Calculated properties

compound  symmetry  system  method  average Poisson strain [%]
tetragonal Ag2ZnSnTe4  #121  under uniaxial strain of -3% in the [001] direction  DFT-PBEsol  1.286
rhombohedral ZrTi4Nb3N8  #160  under uniaxial strain of +1% in the [0001] direction  DFT (LDA)  -0.318
KCuVN2  P-4m2  -2% uniaxial strain along [110]  DFT-PBEsol  0.239
tetragonal Ru7Co  #123  under uniaxial strain of -0.8% in the [001] direction  DFT-PBEsol  0.250
tetragonal TiRuO4  #113  under uniaxial strain of -0.5% in the [001] direction  DFT-PBE  0.182
LuF3  P-3c1  +3.6% uniaxial strain along [0001]  DFT-PBEsol  -0.954
tetragonal ordered Mg0.5Cd0.5Te  #122  under uniaxial strain of +1% in the [001] direction  DFT-PBEsol  -0.407
rhombohedral ordered Sn0.2Si0.8C  #160  under uniaxial strain of +0.8% in the [0001] direction  DFT-PBE  -0.082
trigonal Hg3SeTe2  #156  under uniaxial strain of -1.2% in the [0001] direction  DFT-PBEsol  0.360
rhombohedral Li2NbAsO6  #146  under uniaxial strain of -1.5% in the [0001] direction  DFT-PBEsol  0.103
h-boron nitride  -  under uniaxial strain of -3% in the [11-20] direction  rev-vdW-DF2  0.231
AuNiO2  P63/mmc  +3% uniaxial strain along [1-100]  DFT-PBEsol  -0.974
33R-silicon carbide  -  under uniaxial strain of -1.6% in the [0001] direction  DFT-PBEsol  0.166
tetragonal BiFeO2S  #99  under uniaxial strain of +1.5% in the [110] direction  DFT-PBE  -0.369
rhombohedral ordered Mg0.5Zn0.5Se  #166  under uniaxial strain of -2% in the [0001] direction  DFT-PBE  0.488
rhombohedral In2Ga5P7  #160  under uniaxial strain of +3% in the [1-100] direction  DFT-PBEsol  -0.685
D019 Ti3Ga  -  under uniaxial strain of -0.75% in the [11-20] direction  DFT-r2SCAN  0.249
tetragonal ordered TlTa0.5Nb0.5O3  #123  under uniaxial strain of +1% in the [110] direction  DFT-PBEsol  -0.290
Sc2O3  R-3c  -3% uniaxial strain along [1-100]  DFT-PBEsol  1.037
hexagonal Ti3Co3Ge2Si  #174  under uniaxial strain of +3.6% in the [1-100] direction  DFT-r2SCAN  -1.022
tetragonal ordered KAgSe0.5Te0.5  #99  under uniaxial strain of +2.4% in the [001] direction  DFT-PBEsol  -0.703
tetragonal Sr2TiSnO6  #87  under uniaxial strain of +1% in the [001] direction  DFT-PBE  -0.299
trigonal CoAgCu2Al6  #156  under uniaxial strain of +1.6% in the [0001] direction  DFT-PBEsol  -0.289
tetragonal MnFe2Ni2  #107  under uniaxial strain of -1% in the [001] direction  DFT-PBE  0.377